First-principles data

Formula & Space group & Case & Method & Remark & Result \\
\hline
rocksalt titanium(IV) carbide & Fm$\bar{3}$m, cubic & dilute-limit Si incorporation & DFT (r2SCAN) & - & solution energy of Si on the C site 2.53 eV; enthalpy of solution of Si substituting for C at the solubility limit 3.15 eV; change in supercell volume on replacing one carbon atom with silicon 11.0 Å³ \\
antiperovskite Yb3SnO & Pm-3m & (110) surface & r2SCAN+rVV10 & - & E$_{vac}$ − E$_F$ 3.55 eV \\
cubic ordered W$_{0.75}$Mo$_{0.25}$ & Fm$\bar{3}$m, cubic & dilute-limit Ga incorporation & DFT (r2SCAN) & - & solution energy of Ga 0.36 eV; ΔH$_{sol}$(Ga) at saturation 1.06 eV; misfit volume of Ga -1.3 Å³; solute–vacancy binding energy of gallium 0.30 eV \\
orthorhombic Cd$_2$MgSe$_2$S & Imm2, orthorhombic & - & r2SCAN+rVV10 & - & magnetization M 0.00 μB/atom \\
tetragonal W$_2$Si & I4/mcm, tetragonal & face: (1 1 0) & r2SCAN, with faces that a learned potential relaxed and DFT didn't & - & E$_{form}$ of a 5 nm particle from MLFF-relaxed slabs not re-relaxed in DFT 0.201 eV/atom \\
tetragonal Gd$_4$Na$_5$Si$_4$O$_{16}$F & I$\bar{4}$, tetragonal & - & an estimate of Ce³⁺'s light (r2SCAN+U ΔSCF and a learned potential's force constants) & - & estimated Ce³⁺ Stokes shift 0.61 eV; estimated bandwidth of each component of the Ce³⁺ emission doublet at room temperature 309 meV \\
defect chalcopyrite mercury gallium telluride & - & - & DD-r2SCANH with spin-orbit coupling & - & DD-r²SCANH direct–fundamental gap difference E$_g$,dir − E$_g$ 0.00 eV \\
orthorhombic IrTi$_3$O & Cmcm, orthorhombic & (130) facet & the study of adsorption in BEEF-vdW (on RPBE's structures) & - & standard deviation of the oxygen adsorption energy over the BEEF-vdW ensemble 0.33 eV; BEEF-vdW ensemble standard deviation of the OH adsorption energy 0.28 eV; BEEF-vdW ensemble uncertainty in the adsorption energy difference between O and OH 0.16 eV \\
LaB2C & R-3m & - & r2SCAN, at 300 K with vibrations & - & r2SCAN volume at room temperature including vibrational effects 13.12 Å³ per atom \\
tetragonal Nb$_2$Ba$_3$S$_7$ & I4/mmm, tetragonal & - & DFT (r2SCAN) & - & A({001})/A$_{total}$ from the Wulff construction 36.6 % \\
ErCu2ScTe4 & P2/m & - & hybrid DFT (HSE06) & 4f levels left out & theoretical direct gap E$_g$^dir 1.13 eV; theoretical E$_{gap}$ with SO coupling 0.49 eV \\
trigonal CdCu$_2$S$_2$ & P$\bar{3}$m1, trigonal & - & hybrid DFT (HSE06) & - & theoretical direct gap E$_g$^dir 1.28 eV; theoretical E$_{gap}$ with SO coupling 0.98 eV \\
monoclinic GaK$_3$Se$_3$ & P2$_1$/c, monoclinic & - & r2SCAN+rVV10 & - & theoretical band-gap energy 2.76 eV \\
cubic AlZr$_3$ & Pm$\bar{3}$m, cubic & - & r2SCAN+rVV10 & - & bulk elastic modulus 104 GPa \\
rhombohedral CaNa$_2$Si$_4$ & R$\bar{3}$m, rhombohedral & - & r2SCAN+rVV10 & - & ΔE$_f$ -0.18 eV/atom \\
Hg2BeTe3 & Imm2 & - & hybrid DFT (HSE06) & - & theoretical direct gap E$_g$^dir 0.99 eV; theoretical E$_{gap}$ with SO coupling 0.75 eV \\
Ge3Si & P-4m2 & neutral Si vacancy, Si-rich & DFT (r2SCAN) & - & E$_f$ 3.02 eV \\
CaSiF6 & Fm-3m & interstitial Al & DFT (r2SCAN) & with the framework broken & binding energy of a single interstitial Al atom -2.00 eV \\
triclinic Ga$_8$Cd$_{15}$PbAg$_8$S$_{32}$ & P1, triclinic & (1$\bar{1}$1) facet & DFT (r2SCAN) & - & surface energy per unit area 0.39 J/m2 \\
trigonal TiLi$_2$N$_2$ & P$\bar{3}$m1, trigonal & - & the study of doping limits (r2SCAN, against HSE06's band edges) & - & n-type Fermi-level limit below E$_C$ 0.38 eV; E$_F$ − E$_V$ at the p-type doping limit 0.74 eV; doping limit (lesser of n-type and p-type) 0.38 eV \\
hexagonal Ir$_{12}$Sc$_2$Ge$_7$ & P$\bar{6}$, hexagonal & - & DFT (r2SCAN) & - & magnetization M 0.00 μB/atom \\
BiSnSe2F & P4/nmm & - & hybrid DFT (HSE06) & - & theoretical direct gap E$_g$^dir 1.21 eV; theoretical E$_{gap}$ with SO coupling 0.56 eV \\
trigonal Nb$_6$RbS$_8$ & P$\bar{3}$, trigonal & - & DFT (r2SCAN) & - & G 64 GPa; E-modulus 158 GPa \\
tetragonal strontium hafnium oxide & - & - & r2SCAN+U ΔSCF, scaled to measurement & - & estimated lowest 4f→5d absorption energy of Ce³⁺ 3.86 eV \\